DFT results

ferroelectric LiNbO3 [R3c], Mn substituting for Li, 1 in 8
functional: GGA-PBE
remark: doubtful: the moment doesn't fit the electron count, so bands are partly filled on this k-mesh
total magnetization of the cell: 4.601 μ_B
largest local spin magnetic moment μ$_{spin}$: 4.296 μ_B

Mg-Al-In compound Mg$_{2}$AlIn [P2/m]
functional: GGA-PBEsol
average DOS within approximately ±0.4 eV of the Fermi level: 0.404 states/eV per atom
polycrystalline shear modulus in the Voigt-Reuss-Hill approximation: 21.56 GPa
E$_{VRH}$: 56.53 GPa
MgAl–MgIn mixing energy (R-3m endmembers as reference): 23.46 meV/atom
polycrystalline Poisson's ratio ν (Hill average): 0.311
polycrystalline P-wave velocity: 4.583 km/s

CuPt-type InAlP$_{2}$(11-20), 6.1 Å thick film
functional: HSE
valence band maximum below the vacuum level: 5.89 eV

WMoS$_{3}$Se [Cm], freestanding sheet, thickness of 2 layers
functional: HSE
remark: doubtful
electron affinity (EA): 3.50 eV

Pd [Fm-3m], (110) surface, 7.0 Å film
functional: GGA-PBE
E$_{surf}$: 1.59 J/m²
experimental value: Pd (fcc, Fm-3m): mean surface energy 2.1 J/m²

1T-TiS$_{2}$, neutral missing S atom, 27 atoms/cell
functional: GFN1-xTB (tight binding)
remark: doubtful: it relaxed to a cell whose proportions differ from the given one's by over 8%
average DOS within approximately ±0.4 eV of the Fermi level: 0.653 states/eV per atom

Zr$_{2}$SO$_{3}$ [Pmn2$_{1}$]
functional: r²SCAN
average nearest-neighbor distance around S (CN = 3): 2.633 Å

LiErO2 [I41/amd], (001) surface, 7.8 Å film
functional: GGA-PBE
remark: doubtful: the run may have ended in a false, metastable or unconverged electronic or spin state
E$_{surf}$: 0.53 J/m²

Ti$_{4}$TeS$_{3}$ [P-6m2], neutral C interstitial, 32 atoms/cell
functional: GGA-PBE
largest displacement of a host atom: 0.800 Å

hafnium zirconium tin selenide (HfZrSnSe$_{6}$) [Cm], freestanding sheet, 1L nanosheet
functional: PBE+D3(BJ)
electron affinity (EA): 5.30 eV

Pd-Ag-Zn-Al compound PdAg$_{2}$ZnAl$_{4}$ [Amm2]
functional: PET-OMAD-S (machine-learned potential)
average volume per atom: 15.6 Å³/atom

Bi2O2BrCl [Imma], Pb substituting for Bi (site 2 of 2), 1 in 8
functional: PBE+D3(BJ)
unit-cell edge length a: 5.524 Å
lattice constant b: 5.556 Å
cell length c: 15.65 Å
average of the 4 shortest interatomic distances from the doping site: 2.419 Å
change in cell volume per atom: 0.757 %

α-LiAlO2 [R-3m], neutral F interstitial, 28-atom cell
functional: LDA
total magnetization of the cell: 1 μ_B
largest local spin magnetic moment μ$_{spin}$: 0.414 μ_B

wurtzite AlN, neutral N interstitial, 48 atoms/cell
functional: GGA-PBE
total magnetization of the cell: 1 μ_B
largest local spin magnetic moment μ$_{spin}$: 0.378 μ_B

titanium tantalum silicide (TiTaSi$_{4}$) [Amm2]
functional: PET-OMAD-S (machine-learned potential)
heat of formation: -0.55 eV/atom

tungsten molybdenum sulfide (WMo$_{2}$S$_{6}$) [Cm], freestanding sheet, thickness of 2 layers
functional: optB86b-vdW
remark: doubtful
electron affinity (EA): 4.37 eV